compound & space group & case & functional & remark & isotropic ⁹¹Zr hyperfine coupling a [MHz] \\
\hline
monoclinic zirconia & No. 14 & Mg$_\text{Zr}$-Ta$_\text{Zr}$, charge -2, spin 1/2, about C1 symmetry, nucleus: Zr with 7 O at 2.07 to 2.26 Å, 3.47 Å from the atom with the most spin & r2SCAN on HSE06 geometries & hardly checked against measurements for such a metal; the isotropic part is numerically unsure by about 3 MHz; the isotropic part lacks core polarization; in a test radical the isotropic part was over 25% off the all-electron value & -4.65 \\